First-principles data

Compound	Space group	System	Functional	Result	lab value
La2RhCuGe2	P-6m2	-	r²SCAN	cell volume per atom 22.4 Å^3/atom	-
Bi2O3	P-421c, No. 114	-	r²SCAN	B/G ratio 1.15; longitudinal sound velocity vL 2.91 km s⁻¹; shear-wave speed cs 1.85 km s⁻¹; mean sound speed 2.03 km s⁻¹; Debye characteristic temperature 233 K; minimum lattice thermal conductivity κ_min 0.55 W/mK	Bi2O3 (α, P21/c): Debye temperature = 316 K
LaRhAg	Cmcm, No. 63	-	r²SCAN	EFG tensor eigenvalue Vzz for La -4.23 ×10²¹ V/m²; EFG asymmetry parameter η at the La site 0.62; La NQCC (absolute value) 21.0 MHz; highest ν_NQR(La) 4.33 MHz; EFG tensor eigenvalue Vzz for Rh -9.24 ×10²¹ V/m²; EFG asymmetry parameter η at the Rh site 0.88	-
GaH2P3O10	P21/c	-	r²SCAN	hole eff. mass (b direction) 19 m0	-
LaRh4As3	P4/mmm, No. 123	-	r²SCAN	EFG tensor eigenvalue Vzz for La -3.01 ×10²¹ V/m²; EFG asymmetry parameter η at the La site 0.00; La NQCC (absolute value) 15.0 MHz; highest ν_NQR(La) 3.22 MHz; EFG tensor eigenvalue Vzz for Rh -0.51 ×10²¹ V/m²; EFG asymmetry parameter η at the Rh site 0.92	-
CsCoNpSe3	Cmcm	237Np Mössbauer spectrum	r2SCAN+rVV10	δ(Np) relative to NpAl2 8 mm/s	-
La4Cu2Au5	P2/m	-	r²SCAN	PDOS(EF) of lanthanum 5d orbitals per eV per atom of La 1.15; PDOS(EF) of lanthanum 4f orbitals per eV per atom of La 0.13; PDOS(EF) of copper 3d orbitals per eV per atom of Cu 0.088; PDOS(EF) of gold 5d orbitals per eV per atom of Au 0.062	-
BaCuAsS3	Pbam, No. 55	-	r²SCAN	5p orbital population per Ba atom (occupied states) 6.0; centre of gravity of the occupied Ba 5p states with respect to the top of the valence band -12.75 eV; 3d orbital population per Cu atom (occupied states) 9.8; centre of gravity of the occupied Cu 3d states with respect to the top of the valence band -1.55 eV; 4s orbital population per As atom (occupied states) 1.8; centre of gravity of the occupied As 4s states with respect to the top of the valence band -10.88 eV	-
Hg2Mo5O16	P2/c, No. 13	-	r2SCAN + SOC	spin-orbit-induced spin splitting in the valence band 0.00 meV; α (VB spin splitting) 0.00 eV Å; conduction-band spin splitting 0.00 meV; k-linear conduction-band spin-splitting coefficient 0.00 eV Å	-
Ca6Ni5O15	P21, No. 4	-	r2SCAN+U	electron effective mass m* 12.00 m0	-
La2Au3Ga6	P-62m, No. 189	-	r²SCAN	average interband dielectric loss factor ε″ over the 800–2500 nm band 39	-
SeAtCl	P1, No. 1	-	r2SCAN+rVV10	4p orbital population per Se atom (occupied states) 3.9; centre of gravity of the occupied Se 4p states with respect to the top of the valence band -3.55 eV; 6p orbital population per At atom (occupied states) 4.8; centre of gravity of the occupied At 6p states with respect to the top of the valence band -1.82 eV; 3p orbital population per Cl atom (occupied states) 5.3; centre of gravity of the occupied Cl 3p states with respect to the top of the valence band -3.06 eV	-